Simulation summary

Ga2Al5As7 [C2, no. 5], ordering with C2 symmetry, 43% of pairs unlike / GFN1-xTB (tight binding) / energy relative to the C2 order with 48% unlike pairs: 1.553 meV/atom